clean Ge(001)-(2×1) surface, ε$_{xx}$ = ε$_{yy}$ = −3.0%, neutral Pb atom on Ge's site, 1.20 nm² slab cell by r2SCAN+rVV10 (remark: this method missed its lab check; includes a rearrangement of the surface) → E$_{seg}$(9→2), negative = favourable -0.59 eV, segregation energy from layer 9 to layer 3 (beneath a dimer row), negative if favorable -0.37 eV, ΔE(9→4) under a dimer row, negative when favorable -0.06 eV
clean Si(001)-2×1, with its top layer of P, neutral Pb atom on Si's site, 2.36 nm² cell by HSE06-D3(BJ)//r2SCAN+rVV10 (remark: r2SCAN+rVV10 missed its lab check) → E$_{seg}$(9→2), negative = favourable -0.65 eV, segregation energy from the ninth to the third atomic layer (between the dimer rows), negative if favourable -0.57 eV, segregation energy from layer 9 to layer 4 (between dimer rows), negative if favorable -0.40 eV, ΔE(9→4) under a dimer row, negative when favorable 0.35 eV, E(layer 6) − E(layer 9) -0.02 eV
clean Ge(001)-(2×1) surface, ε$_{xx}$ = ε$_{yy}$ = −3.0%, neutral Bi atom on Ge's site, 1.20 nm² slab cell by RPBE//r2SCAN+rVV10 (remark: r2SCAN+rVV10 missed its lab check) → E$_{seg}$(9→2), negative = favourable -1.26 eV, segregation energy from the ninth to the third atomic layer (between the dimer rows), negative if favourable -0.39 eV, segregation energy from layer 9 to layer 4 (between dimer rows), negative if favorable -0.34 eV, ΔE(9→4) under a dimer row, negative when favorable -0.29 eV, E(layer 6) − E(layer 9) -0.14 eV
clean Si(001)-2×1 whose outermost atomic layer is Ge, neutral S atom on Si's site, 2.36 nm² slab cell by RPBE//r2SCAN+rVV10 (remark: r2SCAN+rVV10 missed its lab check; may include the trapping of the dopant's carrier) → E$_{seg}$(9→2), negative = favourable -1.52 eV, segregation energy from the ninth to the third atomic layer (between the dimer rows), negative if favourable -0.34 eV, segregation energy from layer 9 to layer 3 (beneath a dimer row), negative if favorable -0.95 eV, segregation energy from layer 9 to layer 4 (between dimer rows), negative if favorable -0.24 eV